First-principles data

| Crystal | Space group | System | Theory | Remark | Result |
|---|---|---|---|---|---|
| Y2WMoSi2C | Cm | - | r²SCAN | - | electronic density of states near the Fermi level (within about 0.2 eV) 0.240 states/eV per atom |
| Au2Lu | P6/mmm, no. 191 | [0001] axis strained uniaxially by +1.2% | HSE06 | - | electronic density of states near the Fermi level (within about 0.2 eV) 0.500 states/eV per atom; average vF 7.052 10⁵ m/s |
| SnAg2Mg | P4/mmm, no. 123 | - | rMGGAC | - | electronic density of states near the Fermi level (within about 0.2 eV) 0.303 states/eV per atom |
| Ti2OF5 | Imm2 | - | r²SCAN | - | electronic density of states near the Fermi level (within about 0.2 eV) 0.355 states/eV per atom; spin polarization near the Fermi level 99.43 %; highest spin moment of any atom 0.499 μB |
| GaB4P5 | R3m, no. 160 | (0001)-plane biaxial strain: -1.5% | PBEsol | - | electronic density of states near the Fermi level (within about 0.2 eV) 0.123 states/eV per atom; elastic strain energy 6.169 meV atom⁻¹; average in-plane stress (σxx + σyy)/2 (tensile > 0) -5.195 GPa |
| ZnHg2MgO4 | Pmm2, no. 25 | in the MgCd2ZnO4 lattice | rev-vdW-DF2 | - | electronic density of states near the Fermi level (within about 0.2 eV) 0.145 states/eV per atom |
| CrHfN | P4/nmm, no. 129 | [001] axis strained uniaxially by +2% | rMS-RPBEl | - | electronic density of states near the Fermi level (within about 0.2 eV) 0.468 states/eV per atom; elastic strain energy 4.387 meV atom⁻¹; axial stress under uniaxial loading (tensile positive) 6.538 GPa |
| perovskite VSrO3 | - | +6.75% shear deformation between [110] and [001] | r²SCAN | - | electronic density of states near the Fermi level (within about 0.2 eV) 0.293 states/eV per atom; spin polarization near the Fermi level 92.15 %; highest spin moment of any atom 0.881 μB; elastic strain energy 20.32 meV atom⁻¹; τ 8.550 GPa |
| CuCo4Mo | I422, no. 97 | - | WC | - | electronic density of states near the Fermi level (within about 0.2 eV) 1.342 states/eV per atom; spin polarization near the Fermi level -42.77 %; highest spin moment of any atom 0.889 μB |
| CdIn8 | I4/mmm | - | MS-B86bl | doubtful | electronic density of states near the Fermi level (within about 0.2 eV) 0.400 states/eV per atom |
| MnP-type VS | - | - | TPSS | - | electronic density of states near the Fermi level (within about 0.2 eV) 0.894 states/eV per atom |
| Zr3C | P6322 | - | MS1 | doubtful: the average over energy may be far from the value at the Fermi level itself, and can even change the other way | electronic density of states near the Fermi level (within about 0.2 eV) 0.891 states/eV per atom |
| In3NiAu3Pd2 | P-62m, no. 189 | external pressure of 5 GPa | r²SCAN | - | electronic density of states near the Fermi level (within about 0.2 eV) 0.361 states/eV per atom |
| PtPd2CoSe6 | R-3, no. 148 | - | HSE06 | - | electronic density of states near the Fermi level (within about 0.2 eV) 0.364 states/eV per atom |
| FeNaP | P4/nmm, no. 129 | external pressure of 3 GPa | r²SCAN | - | electronic density of states near the Fermi level (within about 0.2 eV) 0.370 states/eV per atom |
| Zn4Li5Ta | P4/mmm, no. 123 | - | HSE06 | doubtful | electronic density of states near the Fermi level (within about 0.2 eV) 0.403 states/eV per atom |